First-principles data

1. the reaction 1/2 W(s) + HI(g) → 1/2 WI2(s) + 1/2 H2(g): rev-vdW-DF2 (remark: not checked against measurements) ΔE_rxn (electronic) -0.63 eV, Gibbs free energy of reaction at 200 °C and 1 bar partial pressure of each gas -0.16 eV, Gibbs free energy of reaction at 300 °C and 1 bar partial pressure of each gas -0.07 eV, Gibbs free energy of reaction at 400 °C and 1 bar partial pressure of each gas 0.02 eV
2. ZrSi₂(s) deposition via Zr(N(CH₃)₂)4(g) + 2 SiH₃CH₃(g) → ZrSi₂(s) + 4 CH₃NCH₂(g) + 4 H₂(g) + 2 CH₄(g): RPBE//rev-vdW-DF2 (remark: this method missed its lab check, putting depositions too far uphill) ΔE_rxn (electronic) 3.11 eV, Gibbs free energy of reaction at 200 °C and 1 bar partial pressure of each gas -1.69 eV, Gibbs free energy of reaction at 300 °C and 1 bar partial pressure of each gas -2.56 eV, Gibbs free energy of reaction at 400 °C and 1 bar partial pressure of each gas -3.43 eV
3. reaction WOF4(g) + 2 NH3(g) → W(s) + N2(g) + H2O(g) + 4 HF(g): RPBE//rev-vdW-DF2 (remark: this method missed its lab check, putting depositions too far uphill) ΔE_rxn (electronic) 3.69 eV, Gibbs free energy of reaction at 200 °C and 1 bar partial pressure of each gas 1.57 eV, Gibbs free energy of reaction at 300 °C and 1 bar partial pressure of each gas 1.16 eV, Gibbs free energy of reaction at 400 °C and 1 bar partial pressure of each gas 0.76 eV
4. reaction 2 HfSi(s) + SiH2I2(g) → 3/2 HfSi2(s) + 1/2 HfI4(g) + H2(g): RPBE//rev-vdW-DF2 (remark: this method missed its lab check, putting depositions too far uphill) ΔE_rxn (electronic) -0.50 eV, Gibbs free energy of reaction at 200 °C and 1 bar partial pressure of each gas -0.74 eV, Gibbs free energy of reaction at 300 °C and 1 bar partial pressure of each gas -0.78 eV, Gibbs free energy of reaction at 400 °C and 1 bar partial pressure of each gas -0.83 eV
5. reaction Cu(acac)2(g) + 4 [AlH(CH3)2]2(g) → CuAl2(s) + 2 Al(acac)(CH3)2(g) + 4 Al(CH3)3(g) + 4 H2(g), acac: acetylacetonate: optB88-vdW//rev-vdW-DF2 (remark: this method missed its lab check, putting depositions too far uphill) ΔE_rxn (electronic) -2.72 eV, Gibbs free energy of reaction at 200 °C and 1 bar partial pressure of each gas -6.19 eV, Gibbs free energy of reaction at 300 °C and 1 bar partial pressure of each gas -6.85 eV, Gibbs free energy of reaction at 400 °C and 1 bar partial pressure of each gas -7.52 eV
6. reaction 5 Ta(CH3)3Cl2(g) + 25/3 NH3(g) → Ta5N6(s) + 7/6 N2(g) + 15 CH4(g) + 10 HCl(g): optB88-vdW//rev-vdW-DF2 (remark: this method missed its lab check, putting depositions too far uphill) ΔE_rxn (electronic) -10.87 eV, Gibbs free energy of reaction at 200 °C and 1 bar partial pressure of each gas -17.89 eV, Gibbs free energy of reaction at 300 °C and 1 bar partial pressure of each gas -19.07 eV, Gibbs free energy of reaction at 400 °C and 1 bar partial pressure of each gas -20.23 eV
7. MoSi₂ deposition via Mo(C₆H₆)₂(g) + Si₂H₆(g) → MoSi₂(s) + 2 C₆H₆(g) + 3 H₂(g): r²SCAN+rVV10//rev-vdW-DF2 (remark: this method missed its lab check, putting depositions too far uphill) ΔE_rxn (electronic) -3.42 eV, Gibbs free energy of reaction at 200 °C and 1 bar partial pressure of each gas -5.13 eV, Gibbs free energy of reaction at 300 °C and 1 bar partial pressure of each gas -5.47 eV, Gibbs free energy of reaction at 400 °C and 1 bar partial pressure of each gas -5.81 eV
8. reaction Rh(CH2CHCH2)(CO)2(g) + 7/2 H2(g) → Rh(s) + 2 CO(g) + 3 CH4(g): rev-vdW-DF2 (remark: this method missed its lab check, putting depositions too far uphill) ΔE_rxn (electronic) -2.17 eV, Gibbs free energy of reaction at 200 °C and 1 bar partial pressure of each gas -2.19 eV, Gibbs free energy of reaction at 300 °C and 1 bar partial pressure of each gas -2.28 eV, Gibbs free energy of reaction at 400 °C and 1 bar partial pressure of each gas -2.36 eV
9. reaction NiCl2(g) → NiCl2(s): optB88-vdW//rev-vdW-DF2 (remark: this method missed its lab check, putting depositions too far uphill) ΔE_rxn (electronic) -2.18 eV, Gibbs free energy of reaction at 200 °C and 1 bar partial pressure of each gas -1.18 eV, Gibbs free energy of reaction at 300 °C and 1 bar partial pressure of each gas -0.99 eV, Gibbs free energy of reaction at 400 °C and 1 bar partial pressure of each gas -0.79 eV
10. reaction 2 [AlH(CH3)2]2(g) + 1/4 [CuCl]4(g) → CuAl(s) + 2 Al(CH3)3(g) + Al(CH3)2Cl(g) + 2 H2(g): optB88-vdW//rev-vdW-DF2 (remark: this method missed its lab check, putting depositions too far uphill) ΔE_rxn (electronic) -0.25 eV, Gibbs free energy of reaction at 200 °C and 1 bar partial pressure of each gas -2.22 eV, Gibbs free energy of reaction at 300 °C and 1 bar partial pressure of each gas -2.59 eV, Gibbs free energy of reaction at 400 °C and 1 bar partial pressure of each gas -2.97 eV
11. reaction 5/3 Ni2Al3(s) + NiCl2(g) → 2/3 AlCl3(s) + 13/3 NiAl(s): optB88-vdW//rev-vdW-DF2 (remark: this method missed its lab check, putting depositions too far uphill) ΔE_rxn (electronic) -4.70 eV, Gibbs free energy of reaction at 200 °C and 1 bar partial pressure of each gas -3.77 eV, Gibbs free energy of reaction at 300 °C and 1 bar partial pressure of each gas -3.58 eV, Gibbs free energy of reaction at 400 °C and 1 bar partial pressure of each gas -3.40 eV
12. the reaction Mo((CH3)3CN)2(N(CH3)2)2(g) + 12 O2(g) → Mo(s) + 12 CO2(g) + 15 H2(g) + 2 N2(g): r²SCAN+rVV10//rev-vdW-DF2 (remark: this method missed its lab check, putting depositions too far uphill) ΔE_rxn (electronic) -39.74 eV, Gibbs free energy of reaction at 200 °C and 1 bar partial pressure of each gas -51.56 eV, Gibbs free energy of reaction at 300 °C and 1 bar partial pressure of each gas -53.46 eV, Gibbs free energy of reaction at 400 °C and 1 bar partial pressure of each gas -55.40 eV
13. reaction Ti(N(CH3)2)2Cl2(g) + 2 Si3H8(g) → TiSi2(s) + 2 CH3NCH2(g) + 2 SiH3Cl(g) + 2 H2(g) + 2 SiH4(g): rev-vdW-DF2 (remark: this method missed its lab check, putting depositions too far uphill) ΔE_rxn (electronic) 2.26 eV, Gibbs free energy of reaction at 200 °C and 1 bar partial pressure of each gas -0.87 eV, Gibbs free energy of reaction at 300 °C and 1 bar partial pressure of each gas -1.42 eV, Gibbs free energy of reaction at 400 °C and 1 bar partial pressure of each gas -1.97 eV
14. reaction Co(tmeda)Cl2(g) + 5/3 AlI3(g) → CoAl(s) + 2/3 AlCl3(g) + 1/2 C2H4(g) + 2 HCN(g) + 5/2 I2(g) + 3 CH4(g), tmeda: tetramethylethylenediamine: r²SCAN+rVV10//rev-vdW-DF2 (remark: this method missed its lab check, putting depositions too far uphill) ΔE_rxn (electronic) 5.29 eV, Gibbs free energy of reaction at 200 °C and 1 bar partial pressure of each gas 0.59 eV, Gibbs free energy of reaction at 300 °C and 1 bar partial pressure of each gas -0.26 eV, Gibbs free energy of reaction at 400 °C and 1 bar partial pressure of each gas -1.11 eV
15. reaction Cu(P(CH3)3)Cp(g) + 1/2 N2H4(g) → Cu(s) + CpH(g) + P(CH3)3(g) + 1/2 NHNH(g): optB88-vdW//rev-vdW-DF2 (remark: this method missed its lab check, putting depositions too far uphill) ΔE_rxn (electronic) 0.26 eV, Gibbs free energy of reaction at 200 °C and 1 bar partial pressure of each gas -0.49 eV, Gibbs free energy of reaction at 300 °C and 1 bar partial pressure of each gas -0.62 eV, Gibbs free energy of reaction at 400 °C and 1 bar partial pressure of each gas -0.74 eV
16. the reaction Pt(PF3)4(g) + 4 O3(g) → Pt(s) + 4 POF3(g) + 4 O2(g): RPBE//rev-vdW-DF2 (remark: this method missed its lab check, putting depositions too far uphill) ΔE_rxn (electronic) -14.71 eV, Gibbs free energy of reaction at 200 °C and 1 bar partial pressure of each gas -16.60 eV, Gibbs free energy of reaction at 300 °C and 1 bar partial pressure of each gas -16.99 eV, Gibbs free energy of reaction at 400 °C and 1 bar partial pressure of each gas -17.37 eV
17. reaction Ni(tmeda)Cl2(g) + 6 SiH3Cl(g) → NiSi2(s) + tmeda(g) + 4 SiH2Cl2(g) + 5 H2(g), tmeda: tetramethylethylenediamine: r²SCAN+rVV10//rev-vdW-DF2 (remark: this method missed its lab check, putting depositions too far uphill) ΔE_rxn (electronic) -1.94 eV, Gibbs free energy of reaction at 200 °C and 1 bar partial pressure of each gas -3.79 eV, Gibbs free energy of reaction at 300 °C and 1 bar partial pressure of each gas -4.12 eV, Gibbs free energy of reaction at 400 °C and 1 bar partial pressure of each gas -4.46 eV
18. the reaction Ni(iPr-amd)2(g) + Al(C2H5)3(g) → NiAl(s) + HiPr-amd(g) + CH3CHCH2(g) + CH3CCH(g) + CH3CN(g) + 3 C2H4(g) + 3 H2(g) + 1/2 N2(g), HiPr-amd: N,N'-diisopropylacetamidine, iPr-amd: N,N'-diisopropylacetamidinate: optB88-vdW//rev-vdW-DF2 (remark: this method missed its lab check, putting depositions too far uphill) ΔE_rxn (electronic) 5.03 eV, Gibbs free energy of reaction at 200 °C and 1 bar partial pressure of each gas -2.07 eV, Gibbs free energy of reaction at 300 °C and 1 bar partial pressure of each gas -3.32 eV, Gibbs free energy of reaction at 400 °C and 1 bar partial pressure of each gas -4.57 eV
19. the reaction Ir(C2H4)2(acac)(g) + 7/2 O2(g) → Ir(s) + 9 CO(g) + 15/2 H2(g), acac: acetylacetonate: r²SCAN+rVV10//rev-vdW-DF2 (remark: this method missed its lab check, putting depositions too far uphill) ΔE_rxn (electronic) -1.38 eV, Gibbs free energy of reaction at 200 °C and 1 bar partial pressure of each gas -11.29 eV, Gibbs free energy of reaction at 300 °C and 1 bar partial pressure of each gas -12.97 eV, Gibbs free energy of reaction at 400 °C and 1 bar partial pressure of each gas -14.65 eV
20. the reaction 3 Al(CH3CH(CH2)CH3)3(g) + Ni(EtCp)2(g) → NiAl3(s) + 2 cyclo[C(CHCH3)CHCHCHCH](g) + 9 CH3C(CH2)CH3(g) + 11/2 H2(g): r²SCAN+rVV10//rev-vdW-DF2 (remark: this method missed its lab check, putting depositions too far uphill) ΔE_rxn (electronic) 7.45 eV, Gibbs free energy of reaction at 200 °C and 1 bar partial pressure of each gas -2.85 eV, Gibbs free energy of reaction at 300 °C and 1 bar partial pressure of each gas -4.66 eV, Gibbs free energy of reaction at 400 °C and 1 bar partial pressure of each gas -6.48 eV
21. the reaction Co(iPr-dad)2(g) + 2 SiH4(g) → CoSi2(s) + 6 C2H4(g) + 4 HCN(g) + 6 H2(g), iPr-dad: 1,4-diisopropyl-1,4-diazabutadiene: optB88-vdW//rev-vdW-DF2 (remark: this method missed its lab check, putting depositions too far uphill) ΔE_rxn (electronic) 9.18 eV, Gibbs free energy of reaction at 200 °C and 1 bar partial pressure of each gas -1.44 eV, Gibbs free energy of reaction at 300 °C and 1 bar partial pressure of each gas -3.36 eV, Gibbs free energy of reaction at 400 °C and 1 bar partial pressure of each gas -5.29 eV
22. reaction 2 Co(CO)3(NO)(g) + SiHCl3(g) + 3 H2(g) → Co2Si(s) + 6 CO(g) + N2(g) + 3 HCl(g) + 2 H2O(g): optB88-vdW//rev-vdW-DF2 (remark: this method missed its lab check, putting depositions too far uphill) ΔE_rxn (electronic) 2.06 eV, Gibbs free energy of reaction at 200 °C and 1 bar partial pressure of each gas -2.04 eV, Gibbs free energy of reaction at 300 °C and 1 bar partial pressure of each gas -2.89 eV, Gibbs free energy of reaction at 400 °C and 1 bar partial pressure of each gas -3.72 eV
23. the reaction 3/4 Co(s) + N2O(g) → 1/4 Co3O4(s) + N2(g): optB88-vdW//rev-vdW-DF2 (remark: not checked against measurements) ΔE_rxn (electronic) -2.59 eV, Gibbs free energy of reaction at 200 °C and 1 bar partial pressure of each gas -2.52 eV, Gibbs free energy of reaction at 300 °C and 1 bar partial pressure of each gas -2.50 eV, Gibbs free energy of reaction at 400 °C and 1 bar partial pressure of each gas -2.48 eV
24. the reaction 1/2 [ScCl3]2(g) + 5/2 SiH3CH3(g) → ScSi(s) + 3/2 SiCl2(g) + 5/2 H2(g) + 5/2 CH4(g): optB88-vdW//rev-vdW-DF2 (remark: this method missed its lab check, putting depositions too far uphill) ΔE_rxn (electronic) 2.74 eV, Gibbs free energy of reaction at 200 °C and 1 bar partial pressure of each gas 0.84 eV, Gibbs free energy of reaction at 300 °C and 1 bar partial pressure of each gas 0.46 eV, Gibbs free energy of reaction at 400 °C and 1 bar partial pressure of each gas 0.07 eV